{"compound": "orthorhombic CuNbSe₂", "space_group": "Pnnm, #58", "system": "compare: mixture", "method": "GGA-PBEsol", "volume V from the PBE functional revised for solids (PBEsol) [Å3/atom]": 18.15, "energy of formation ΔEf (GGA-PBEsol) [eV atom⁻¹]": -0.643}
{"compound": "orthorhombic zinc hydroxide fluoride", "space_group": "Pnma, #62", "method": "r2SCAN+rVV10", "crystallographic density Dx [g/cm³]": 4.59, "decomposition energy (negative if stable) [meV per atom]": 28, "E_coh per atom [eV atom⁻¹]": 3.76}
{"compound": "monoclinic Li₂HgAl₂S₅", "space_group": "C2, #5", "system": "(113̄) slab", "method": "r²SCAN", "remark": "may be polar", "specific surface energy [J/m²]": 0.59}
{"compound": "tetragonal W₄Ge", "space_group": "P4/nmm, #129", "method": "r²SCAN", "theoretical band gap [eV]": 0.00}
{"compound": "monoclinic Cu₄Si₄As₄SeS₃", "space_group": "Cm, #8", "system": "(211) slab", "method": "r²SCAN", "remark": "may be polar", "specific surface energy [J/m²]": 0.69}
{"compound": "Rh3Cu2Al4", "space_group": "I4/mmm", "system": "(109) surface", "method": "r²SCAN", "work function [eV]": 4.88}
{"compound": "cubic MgTiPd₂", "space_group": "Fm3̄m, #225", "method": "r²SCAN", "shear modulus G [GPa]": 43, "modulus of elasticity in tension [GPa]": 116}
{"compound": "monoclinic Ge₂MoO₆", "space_group": "P2₁/c, #14", "method": "r2SCAN+U", "theoretical band gap [eV]": 0.92}
{"compound": "monoclinic Co₂Sn₃", "space_group": "C2/c, #15", "method": "r²SCAN", "bulk elastic modulus [GPa]": 91}
{"compound": "orthorhombic CaLaGe₃", "space_group": "Cmcm, #63", "system": "(170) slab", "method": "GGA-PBEsol", "work function [eV]": 3.63}
{"compound": "monoclinic Ho₃CoI₃", "space_group": "P2₁/m, #11", "system": "(001) slab", "method": "RPBE", "remark": "relaxed again to a c axis 21% longer than its try's", "DFT (RPBE) adsorption energy for H* [eV]": -0.59}
{"compound": "orthorhombic Sr₂ZnO₃", "space_group": "Immm, #71", "method": "GGA-PBEsol", "crystallographic density Dx [g/cm³]": 5.45, "decomposition energy (negative if stable) [meV per atom]": 81}